{"compound": "Zn5Mg2O7", "space_group": "Imm2, no. 44", "method": "M06-SX", "computed largest E_g near the Fermi energy [eV]": 3.141, "computed electronic gap between occupied and empty levels [eV]": 3.141}
{"compound": "CoTeBr", "space_group": "Cm", "system": "neutral Co vacancy, 36-atom cell", "method": "evGW0@r²SCAN", "computed largest E_g near the Fermi energy [eV]": 0.750, "computed electronic gap between occupied and empty levels [eV]": 0.750}
{"compound": "hexagonal TiBaO3", "method": "HSE06 hybrid DFT", "computed largest E_g near the Fermi energy [eV]": 3.364, "computed electronic gap between occupied and empty levels [eV]": 3.364, "expt.": "TiBaO3 (perovskite, P4mm): band gap 3.3 eV (approximate)"}
{"compound": "SiO2", "space_group": "P6_322, no. 182", "method": "GW (G0W0@r²SCAN)", "computed largest E_g near the Fermi energy [eV]": 8.669, "computed electronic gap between occupied and empty levels [eV]": 8.669, "expt.": "SiO2 (amorphous, fused silica): band gap 9.0 eV (298 K)"}
{"compound": "Na2CaZn2O4", "space_group": "C2/m", "method": "HSE06 hybrid DFT", "computed largest E_g near the Fermi energy [eV]": 3.421, "computed electronic gap between occupied and empty levels [eV]": 3.421}
{"compound": "Fe2Ba3O5Br2", "space_group": "I2_13, no. 199", "system": "oxygen-site nitrogen (N_O) (4-fold site), 1 in 10", "method": "LDA+U", "remark": "not the ground state", "computed largest E_g near the Fermi energy [eV]": 0.860, "computed electronic gap between occupied and empty levels [eV]": 0.860}
{"compound": "HfGeO4", "space_group": "I4_1/amd, no. 141", "system": "germanium-site silicon (Si_Ge), 1 in 8", "method": "DFT-LDA", "computed largest E_g near the Fermi energy [eV]": 4.311, "computed electronic gap between occupied and empty levels [eV]": 4.311}
{"compound": "Pb2As3O6Br", "space_group": "P2_1/m, no. 11", "system": "bromine-site tellurium (Te_Br), 1 in 4", "method": "r²SCAN+rVV10", "computed largest E_g near the Fermi energy [eV]": 2.262, "computed electronic gap between occupied and empty levels [eV]": 0.565}
{"compound": "FeLa2NaO6", "space_group": "R-3, no. 148", "system": "iron-site cobalt (Co_Fe), 1 in 4", "method": "GGA-PBEsol", "computed largest E_g near the Fermi energy [eV]": 0.537, "computed electronic gap between occupied and empty levels [eV]": 0.000}
{"compound": "Ca2SnO4", "space_group": "Pbam", "system": "Hf substituting for Ca, 1 in 8", "method": "HSE06 hybrid DFT", "computed largest E_g near the Fermi energy [eV]": 2.277, "computed electronic gap between occupied and empty levels [eV]": 1.622, "expt.": "undoped Ca2SnO4 (Pbam): band gap 5.05 eV"}
{"compound": "ZnCu2SiSe2Te2", "space_group": "C2, no. 5", "method": "r2SCAN meta-GGA", "computed largest E_g near the Fermi energy [eV]": 0.724, "computed electronic gap between occupied and empty levels [eV]": 0.724}
{"compound": "RuSrTeO6", "space_group": "P312, no. 149", "method": "HSE06 hybrid DFT", "computed largest E_g near the Fermi energy [eV]": 1.904, "computed electronic gap between occupied and empty levels [eV]": 1.904, "maximum spin magnetic moment on a single atom [μ_B]": 1.338}
{"compound": "Ca6S5", "space_group": "C2/m, no. 12", "system": "sulfur-site antimony (Sb_S) (site 3 of 3), 1 in 15", "method": "GGA-PBEsol", "remark": "doubtful: the result may have an error that comes from the set-up or the analysis", "computed largest E_g near the Fermi energy [eV]": 0.353}
{"compound": "Pb4F7I", "space_group": "Cmcm, no. 63", "system": "neutral iodine-on-lead antisite defect (I_Pb) (8-fold site), 24-atom cell", "method": "DD-PBE0", "remark": "doubtful: the cell's symmetry or starting geometry may have kept it from a lower structure", "computed largest E_g near the Fermi energy [eV]": 2.049, "computed electronic gap between occupied and empty levels [eV]": 2.017, "net magnetic moment of the simulation cell (spin only) [μ_B]": 3, "maximum spin magnetic moment on a single atom [μ_B]": 1.618}
{"compound": "LaSr2NaS4", "space_group": "P2/m, no. 10", "system": "neutral lanthanum-on-strontium antisite defect (La_Sr) (site 2 of 2), 32-atom cell", "method": "GGA-PBEsol", "computed largest E_g near the Fermi energy [eV]": 1.748, "computed electronic gap between occupied and empty levels [eV]": 0.000}
{"compound": "RuYb2H6", "space_group": "Fm-3m, no. 225", "system": "neutral missing ytterbium atom (v_Yb), 36-atom cell", "method": "SCAN+rVV10", "remark": "4f levels left out; 4f moments left out", "computed largest E_g near the Fermi energy [eV]": 2.235, "computed electronic gap between occupied and empty levels [eV]": 0.000}